compound  symmetry  system  functional  remark  result
Co3Ga  -  (100) thin film, about 7 Å thick  v2-sregTM  -  density of states within about 0.2 eV of the Fermi level 0.879 states/eV per atom; spin polarisation near the Fermi level -56.29 %; largest spin moment on one atom 1.737 μB
(100)-oriented Sr2Pt2In surface  C2/c, #15  19.9 Å film  DFT-PBEsol  -  density of states within about 0.2 eV of the Fermi level 0.467 states/eV per atom
NbCuSn  Pnma  (010) surface, 7.8 Å film  HSEsol+SOC  -  density of states within about 0.2 eV of the Fermi level 0.373 states/eV per atom
(001)-oriented InSn surface  Pmmn, #59  20.1 Å film  rev-vdW-DF2  -  density of states within about 0.2 eV of the Fermi level 0.419 states/eV per atom
MoNi2  -  (001) thin film, about 8 Å thick ({0001} on the underlying hexagonal axes), with Pt for the outermost Ni  DFT (LDA)  -  density of states within about 0.2 eV of the Fermi level 0.782 states/eV per atom
CaRuRhC2  I-4m2  (100) surface, 7.4 Å film  DFT-HSE06  -  density of states within about 0.2 eV of the Fermi level 0.186 states/eV per atom
BaRhPdSb2  -  (100) thin film, about 9 Å thick (on the ordered crystal's own axes)  DFT-PBEsol  -  density of states within about 0.2 eV of the Fermi level 0.685 states/eV per atom
MnAgZn  P4/nmm, #129  -  optPBE-vdW  -  density of states within about 0.2 eV of the Fermi level 0.575 states/eV per atom
(001)-oriented Cu8Sn surface  I4/mmm, #139  3.7 Å film  r2SCAN+D3(BJ)  -  density of states within about 0.2 eV of the Fermi level 0.348 states/eV per atom
(100)-oriented CaIrNiP2 surface  I-4m2, #119  3.9 Å film  DFT-HSE06  -  density of states within about 0.2 eV of the Fermi level 0.497 states/eV per atom
Ti5MoRu4  P4/mmm  -  DFT-PBEsol  -  density of states within about 0.2 eV of the Fermi level 0.532 states/eV per atom; shear modulus (Hill average) 97.76 GPa; Young's modulus (Hill average) 255.8 GPa; elastic constant C11 389.2 GPa; elastic constant C12 152.9 GPa; elastic constant C13 129.3 GPa
Ru2PtGa3  -  (010) thin film, about 13 Å thick ({110} on the underlying cubic axes)  DFT-r2SCAN  doubtful  density of states within about 0.2 eV of the Fermi level 0.394 states/eV per atom